- HfZrCu₃(001) slab (space group Cmcm, No. 63), film thickness 8.4 Å: r²SCAN+SOC DOS near E_F (about ±0.2 eV) 0.869 states/eV per atom
- Pd₅Ni(101̄0) slab (space group R32, No. 155), film thickness 8.1 Å: MEAM (force field) surface energy σ 1.66 J m-2
- CuAlSSe (space group I212121), Sn substituting for Al, 1 in 8: PET-OMAD-S (machine-learned potential) substitution energy 2.18 eV
- KAs (space group P212121), (001) surface, 5.8 Å film: WC (remark: doubtful: it includes the strain energy of another functional's geometry) surface energy σ 0.23 J m-2
- Y₂SnTe₄(001) slab (space group C2/m, No. 12), film thickness 6.8 Å: r2SCAN surface energy σ 0.96 J m-2
- Ti2NiB2 (space group P4/mbm), Mn substituting for Ni, 1 in 8: PET-OMat-S (machine-learned potential) substitution energy -0.06 eV
- Zn₃SiGe₂P₆ (space group C2, No. 5): PBEsol ΔH_f -0.22 eV per atom
- Ba₃SiO₅ (space group I4/mcm, No. 140), substitutional Rh impurity at the Si site, 1-in-4 replacement: HSE06 calculated ε(lowest unoccupied) − ε(highest occupied) 2.017 eV, total spin moment m_s of the cell 1 μB, largest single-site spin moment (m_max) 0.572 μB
- La₂In (space group Pnma, No. 62): PBEsol ΔH_f -0.38 eV per atom
- LiCd₂GaTe₄ (space group I4̄2m, No. 121): PBEsol+D3(BJ) Debye temperature from elastic wave velocities 164.5 K
- NaLiTiF₆ (space group P312, No. 149): LDA ΔH_f -3.40 eV per atom
- Y₂Pt₃AuGa₄ (space group P4̄m2, No. 115), neutral vacancy on the Pt sublattice (5-fold site), 30 atoms/cell: PBEsol DOS near E_F (about ±0.4 eV) 0.551 states/eV per atom
- WSi(100) slab (space group P4/nmm, No. 129), film thickness 11.0 Å: rev-vdW-DF2 DOS near E_F (about ±0.2 eV) 0.518 states/eV per atom
- Sr₃V₂O₈ (space group R3̄m, No. 166), substitutional P impurity at the O site (5-fold site), 1-in-32 replacement: MGGAC total spin moment m_s of the cell 1.014 μB, largest single-site spin moment (m_max) 0.360 μB
- BeCdZn₂S₄ (space group R3m, No. 160), neutral interstitial Cu, 32 atoms/cell: r²SCAN+rVV10 (remark: doubtful) total spin moment m_s of the cell 0.259 μB, largest single-site spin moment (m_max) 0.024 μB
- Au5CuSn6 (space group P-31m), (11-20) surface, 3.7 Å film: PBEsol WF 4.39 eV